{"formula": "InAl5As3Sb3", "sg": "P3m1", "case": "neutral Al-on-Sb antisite (site 1 of 3), 36-atom cell", "xc": "GAM", "remark": "doubtful: the moment doesn't fit the electron count, so bands are partly filled on this k-mesh", "calculated energy gap between occupied and unoccupied states [eV]": 0.000}
{"formula": "PdNi3In6", "sg": "P3m1", "xc": "SevenNet-0 (machine-learned potential)", "lowest ω_opt(Γ) (< 0 if imaginary) [cm-1]": 39.94}
{"formula": "black ZnP2", "case": "Au_P (site 4 of 4), substitution level 1/16", "xc": "r2SCAN+D3(BJ)", "ΔE_sub [eV]": 1.80}
{"formula": "V5Cr4Ni(101) surface", "sg": "P4/mmm", "case": "5.7 Å slab", "xc": "GGA-PBEsol", "WF [eV]": 3.86}
{"formula": "Ru2Rh3CoAl6", "sg": "I4/mmm", "case": "Ru_Al⁰ (next to 2 Co, 4 Rh and 2 Ru), 24-site supercell", "xc": "HSE", "mean density of states in a window of roughly ±0.4 eV centred on EF [states/eV per atom]": 0.237, "spin polarization around the Fermi energy [%]": 3.53, "largest atomic spin magnetic moment [μB]": 1.753}
{"formula": "GaAlB2As4", "sg": "Amm2", "xc": "DD-r2SCANH", "calculated max. energy gap near EF [eV]": 1.279, "calculated energy gap between occupied and unoccupied states [eV]": 1.279}
{"formula": "ScTiCo2(110) surface", "sg": "Fm-3m", "case": "6.4 Å slab", "xc": "GGA-PBEsol", "remark": "doubtful", "mean density of states in a window of roughly ±0.2 eV centred on EF [states/eV per atom]": 0.838}
{"formula": "Ga6Al2P3As5", "sg": "Pm", "case": "P_As⁰ (site 2 of 5), 32-site supercell", "xc": "evGW0@r2SCAN", "calculated max. energy gap near EF [eV]": 1.873, "calculated energy gap between occupied and unoccupied states [eV]": 1.873}
{"formula": "Ga2Si2O7(010) surface", "sg": "P2_1/c", "case": "9.4 Å slab", "xc": "LDA", "electron affinity χ [eV]": 5.47}
{"formula": "Nb4Mn4Ru4AlGa3", "sg": "P-43m", "xc": "MACE-MPA-0 (machine-learned potential)", "atomic volume [Å^3/atom]": 14.5}
{"formula": "Ge2SiC", "sg": "R3m", "case": "neutral Ge vacancy (4-fold site), 28-atom cell", "xc": "r2SCAN+rVV10", "remark": "doubtful: the average over energy may be far from the value at the Fermi level itself, and can even change the other way", "mean density of states in a window of roughly ±0.4 eV centred on EF [states/eV per atom]": 0.102}
{"formula": "Föppl-structure LiO", "xc": "r²SCAN", "me* [mₑ]": 0.93}